Y2O2(SO4) [C2/c] by DFT-r2SCAN => mean Bader basin volume (Y) 12.5 Å³, mean Bader basin volume (S) 3.2 Å³, mean Bader basin volume (O) 12.9 Å³
LaWB4 [Pbam, orthorhombic] by DFT-r2SCAN => mean Bader basin volume (La) 17.7 Å³, mean Bader basin volume (W) 14.2 Å³, mean Bader basin volume (B) 9.4 Å³
PaOBrCl [R3m, rhombohedral] by r2SCAN+rVV10 => mean Bader basin volume (Pa) 17.8 Å³, mean Bader basin volume (O) 11.0 Å³, mean Bader basin volume (Br) 32.6 Å³, mean Bader basin volume (Cl) 28.8 Å³
Zr8Co2Ni [C2/m, monoclinic] by DFT-r2SCAN => mean Bader basin volume (Zr) 18.3 Å³, mean Bader basin volume (Co) 22.1 Å³, mean Bader basin volume (Ni) 23.8 Å³
CsYbInTe3 [Cmcm] by r2SCAN+rVV10 => mean Bader basin volume (Cs) 40.2 Å³, mean Bader basin volume (Yb) 17.9 Å³, mean Bader basin volume (In) 23.2 Å³, mean Bader basin volume (Te) 49.4 Å³
ZrP2Se6 [R3, rhombohedral] by r2SCAN+rVV10 => mean Bader basin volume (Zr) 13.9 Å³, mean Bader basin volume (P) 14.9 Å³, mean Bader basin volume (Se) 33.4 Å³
Cs5AgBi2 [R-3m, rhombohedral] by r2SCAN+rVV10 => mean Bader basin volume (Cs) 42.5 Å³, mean Bader basin volume (Ag) 35.1 Å³, mean Bader basin volume (Bi) 62.9 Å³
La2Ni6AlSi [C2/m, monoclinic] by DFT-r2SCAN => mean Bader basin volume (La) 21.7 Å³, mean Bader basin volume (Ni) 16.3 Å³, mean Bader basin volume (Al) 9.4 Å³, mean Bader basin volume (Si) 15.6 Å³
HfNbMn [Imma, orthorhombic] by DFT-r2SCAN => mean Bader basin volume (Hf) 16.6 Å³, mean Bader basin volume (Nb) 19.7 Å³, mean Bader basin volume (Mn) 17.0 Å³
KRe2O4F7 [P2/c, monoclinic] by r2SCAN+rVV10 => mean Bader basin volume (K) 18.5 Å³, mean Bader basin volume (Re) 8.9 Å³, mean Bader basin volume (O) 15.2 Å³, mean Bader basin volume (F) 13.5 Å³
Ca2Au4Al3Ge [P-4m2, tetragonal] by DFT-r2SCAN => mean Bader basin volume (Ca) 14.3 Å³, mean Bader basin volume (Au) 31.4 Å³, mean Bader basin volume (Al) 9.2 Å³, mean Bader basin volume (Ge) 19.6 Å³
diyttrium triselenide [C2/c, monoclinic] by r2SCAN+rVV10 => mean Bader basin volume (Y) 15.1 Å³, mean Bader basin volume (Se) 37.2 Å³
CsPbPaS4 [Imma, orthorhombic] by r2SCAN+rVV10 => mean Bader basin volume (Cs) 37.6 Å³, mean Bader basin volume (Pb) 27.4 Å³, mean Bader basin volume (Pa) 19.2 Å³, mean Bader basin volume (S) 33.6 Å³
Ca3HfZr2As6 [C2/m] by DFT-r2SCAN => mean Bader basin volume (Ca) 13.6 Å³, mean Bader basin volume (Hf) 14.4 Å³, mean Bader basin volume (Zr) 14.4 Å³, mean Bader basin volume (As) 31.9 Å³
CaMg2Bi2 [P-3m1, trigonal] by r2SCAN+rVV10 => mean Bader basin volume (Ca) 15.8 Å³, mean Bader basin volume (Mg) 8.1 Å³, mean Bader basin volume (Bi) 58.3 Å³
Ca4Pt2Ag [R-3m, rhombohedral] by DFT-r2SCAN => mean Bader basin volume (Ca) 15.0 Å³, mean Bader basin volume (Pt) 42.9 Å³, mean Bader basin volume (Ag) 27.2 Å³